DFT results

C2H6Cd in P21/c
functional: r2SCAN+D3(BJ)
volume: 10.1 Å³ per atom